Simulation summary

TiNb2Co6Ga3 in Immm was studied in DFT-PBEsol, where its volume equals 12 A^3/atom. Within r2SCAN0, tetragonal SrCaZr2N4 in No. 99 (same cell size and shape as SrCaTi2N4) is found to have a calculated band gap of 3.2 eV. tetragonal In5GaS8 in No. 82 (uniaxial strain ∥ [110]: -2%) was studied in hybrid DFT (HSE06), where its calculated band gap equals 0.0 eV. tetragonal CsRbN3I in No. 90 was studied in PET-MAD-S 1.6 (machine-learned potential), where its bulk modulus B equals 16 GPa. Within DFT-PBEsol, HfZrTa2Ge2 in I4mm (+1% uniaxial strain along [110], other dimensions held) is found to have a calculated band gap of 0.0 eV. W4V2CN5 in P3m1 was studied in hybrid DFT (HSE06) (remark: doubtful: it includes the strain energy of another functional's geometry), where its E_form equals -0.3 eV/atom. Within DFT-PBEsol, hexagonal MgAg6Al in No. 187 is found to have a bulk modulus B of 108 GPa. Within DFT-PBEsol, tetragonal MgCdS2 in No. 123 (same cell size and shape as MgCdSe2) (remark: without LO-TO splitting) is found to have an ω_max(Γ) of 210 cm-1. ScPtCuIn in F-43m was studied in HSE12, where its electronic density of states near the Fermi level (within about 0.2 eV) equals 0.368 states/eV per atom and its ⟨vF⟩ equals 7.468 10⁵ m/s. monoclinic Al3GaO6 in No. 7 (uniaxial strain ∥ [010]: +2%) was studied in DFT-PBEsol, where its lowest zone-centre optic mode frequency (negative when imaginary) equals 158.7 cm-1, its orientationally averaged electronic relative permittivity εr,∞ equals 3.756 and its direction-averaged n(0) equals 1.938. rhombohedral PtNi in No. 166 (+1% equibiaxial strain in (11-20), other strain components zero) was studied in SevenNet-l3i5 (machine-learned potential) (remark: without LO-TO splitting), where its ω_max(Γ) equals 249 cm-1. rhombohedral Ga5P3Sb2 in No. 160 (same cell size and shape as In5P3Sb2) was studied in DFT-PBEsol, where its lowest zone-centre optic mode frequency (negative when imaginary) equals 37.10 cm-1.